Si-H oxidation in Si(SiH<sub>3</sub>)(OH)<sub>2</sub>-H by H<sub>2</sub>O<sub>2</sub> with HCl in water (Si cluster model), 3 further explicit waters, etchant at 1 mol/L, its parts already together, multistep oxidation
functional: DLPNO-CCSD(T)/CBS//B3LYP-D4 plus ωB97M-V/SMD solvation
remark: this method missed its lab check
Gibbs energy barrier at 25 °C (largest rise from the reactants or any minimum reached first): 104.2 kJ/mol
log10 of the Eyring rate per bond in s⁻¹ (25 °C, 1 mol/L of preassociated etchant): -5.5

splitting of the Ge–N bond of GeF<sub>3</sub>-NHGe(OH)<sub>3</sub> (a molecular model of the oxidised surface of germanium nitride) on reaction with HF in water, 3 further explicit waters, etchant at 1 mol/L, associative path
functional: PBE0-D3(BJ)/SMD//B3LYP-D4
remark: this method missed its lab check
Gibbs energy barrier at 25 °C (largest rise from the reactants or any minimum reached first, even off the path): 51.3 kJ/mol
log10 of the Eyring rate per bond in s⁻¹ (25 °C, 1 mol/L of etchant): 3.8

OH⁻-induced rupture of the Si–Si bond in the model SiGe cluster SiF<sub>3</sub>-Si(GeH<sub>3</sub>)<sub>3</sub> in water, 3 further explicit waters, etchant at 1 mol/L, associative path
functional: ωB97M-V/SMD//B3LYP-D4
remark: this method missed its lab check
Gibbs energy barrier at 25 °C (largest rise from the reactants or any minimum reached first): 49.0 kJ/mol
log10 of the Eyring rate per bond in s⁻¹ (25 °C, 1 mol/L of etchant): 4.2

the aqueous cleavage of the Si-N bond of Si(NHSiH3)F2-NHSiH3 (a cluster model of silicon nitride) by F⁻ with NH4⁺, 3 further explicit waters, etchant at 1 mol/L, its parts already together, associative path
functional: r2SCAN-D4/SMD//B3LYP-D4
remark: this method missed its lab check; a lower path may exist; ωB97M-V's Si-N barriers are far below those from measured etch rates
Gibbs energy barrier at 25 °C (largest rise from the reactants or any minimum reached first): 54.2 kJ/mol
log10 of the Eyring rate per bond in s⁻¹ (25 °C, 1 mol/L of preassociated etchant): 3.3

aqueous oxidation of the Si-B bond of SiH2(OH)-BH3⁻ (a cluster model of boron-doped silicon) by H2O2 with NH3, 3 further explicit waters, etchant at 1 mol/L, its parts already together, an alternative to the lowest path found, multistep oxidation
functional: DLPNO-CCSD(T)/CBS//B3LYP-D4 plus ωB97M-V/SMD solvation
remark: this method missed its lab check
Gibbs energy barrier at 25 °C (largest rise from the reactants or any minimum reached first): 104.8 kJ/mol

reaction of aqueous HF plus H<sub>3</sub>O⁺ that breaks the W–N bond in a WO<sub>2</sub>(OH)-NHWO<sub>2</sub>OH cluster representing the oxidized surface of tungsten nitride, 3 further explicit waters, etchant at 1 mol/L, its parts already together, an alternative to the lowest path found, a path on which the metal first binds the new group
functional: r2SCAN-D4/SMD//B3LYP-D4
remark: this method missed its lab check; the metal has fewer neighbors than in many solids, so may react far more easily than its film; the metal may hold too few waters; ωB97M-V's barriers on metals are below measured ones; forms with a further bridge, which can be much lower, were left out
Gibbs energy barrier at 25 °C (largest rise from the reactants or any minimum reached first): 22.7 kJ/mol

aqueous oxidation of the Si-Si bond of Si(OH)3-SiH2CH3 (a cluster model of carbon-doped silicon) by peracetic acid, 3 further explicit waters, etchant at 1 mol/L, multistep oxidation
functional: r2SCAN-D4/SMD//B3LYP-D4
remark: this method missed its lab check
Gibbs energy barrier at 25 °C (largest rise from the reactants or any minimum reached first): 63.4 kJ/mol
log10 of the Eyring rate per bond in s⁻¹ (25 °C, 1 mol/L of etchant): 1.7

Si–C bond cleavage in the SiC or SiCO cluster model SiF<sub>3</sub>-CH<sub>2</sub>CH<sub>2</sub>SiH<sub>3</sub> by F⁻ in aqueous solution, 3 further explicit waters, etchant at 1 mol/L, an alternative to the lowest path found, associative path
functional: r2SCAN-D4/SMD//B3LYP-D4
remark: this method missed its lab check
Gibbs energy barrier at 25 °C (largest rise from the reactants or any minimum reached first): 118.7 kJ/mol